Calculated properties

Q: What does HSE06@PBE give for a two-dimensional structure of monoclinic S1 Se5 Sn3 (space group Cm) (2 layers thick) (remark: doubtful)?
A: The ionization potential is 6.38 eV.

Task: estimate the PBEsol result for a neutral vacancy on the In sublattice in delafossite CuInO$_{2}$ (space group R$\bar{3}$m) (28-atom simulation cell).
Answer: average outward movement of the atoms coordinating the defect site 0.255 Å and maximum change in position of a host atom 0.258 Å

Task: estimate the PBEsol result for a P atom occupying a N lattice site (site 2 of 2) in trigonal Mo1 N2 Ta1 (space group P$\bar{3}$m1) (doped with 4.17% phosphorus).
Answer: DOS within ~0.4 eV of E$_{F}$ 0.416 states/eV per atom

Task: estimate the PBEsol result for trigonal Ga2 N1 P1 (space group P3m1).
Answer: cell volume per atom 15.5 A^3/atom

Task: estimate the PBE result for a S atom occupying a Cl lattice site in tetragonal LaOCl (space group P4/nmm) (1 out of 8).
Answer: total spin moment per cell 1 μB and largest single-site spin moment (m$_{max}$) 0.428 μB

Q: What does PBEsol give for a two-dimensional structure of Bi1 Sb1 Se3?
A: The a is 4.056 Å and the thickness excluding van der Waals radii is 6.916 Å.

Q: What does LDA give for trigonal Mo2 S7 Se1 Sn2 (space group P3m1)?
A: The DOS within ~0.4 eV of E$_{F}$ is 0.206 states/eV per atom.

Task: estimate the PBEsol result for Li4Ag8Zn3Ga (space group Pm-3m).
Answer: computed E$_{gap}$ 0.00 eV